compound & space group & system & functional & remark & surface energy γ [J/m2] \\
\hline
Ta5Pd & P4/mmm & (110) surface, 4.6 Å film & HSE06 hybrid DFT & doubtful: it includes the strain energy of another functional's geometry & 2.56 \\
Bi2CdK4 & R-3m, No. 166 & (11-20) facet, 15.2 Å thick film & r2SCAN+SOC & doubtful: it includes the strain energy of another functional's geometry & 0.25 \\
Cu2MgBa & R-3m, No. 166 & (11-20) facet, 4.5 Å thick film & HSE12s & doubtful: it includes the strain energy of another functional's geometry & 0.60 \\
AlZn2Pt5 & Pbam, No. 55 & (100) facet, 5.4 Å thick film & r2SCAN meta-GGA & - & 1.91 \\